First-principles data

According to HSE06 hybrid DFT, Mg3ZnO4 (Pmmm) (-1% uniaxial strain parallel to [010]) has a calculated band gap of 4.86 eV. According to HSE06 hybrid DFT, InAlAsSb (P-4m2) has a calculated band gap of 0.85 eV. According to HSE06 hybrid DFT, SrLu2S2H4 (I4/mmm) (+0.5% uniaxial strain along [100]) has a calculated band gap of 1.23 eV. According to HSE06+D3(BJ), Al4S4TeSe (Cm) has a calculated band gap of 1.47 eV. According to DFT (PBEsol), Mg6Bi2N (Fm-3m) has a calculated band gap of 0.00 eV. According to HLE16, Ba2ZnWO6 (I4/mmm) (on the lattice of Sr2ZnWO6) has a calculated band gap of 3.09 eV. According to TASK, Cd6S5Se (Pmm2) has a calculated band gap of 2.38 eV. According to DFT-LDA, Sn2GeSi (Pmm2) (at 0.5 GPa) has a calculated band gap of 0.00 eV. According to r2SCAN+SOC, Ir2Ni (Immm) has a calculated band gap of 0.00 eV. According to LDA (VWN), tantalum metal (Pm-3n) has a calculated band gap of 0.00 eV. Experimentally, Ta (Im-3m) has a band gap of 0 eV (a metal, no gap). At the DFT (PBEsol) level, KBaAs (P63/mmc) shows a calculated band gap of 0.48 eV. According to LAK, GaAlAs2 (R3m) (lattice fixed to that of GaAlP2) has a calculated band gap of 0.68 eV.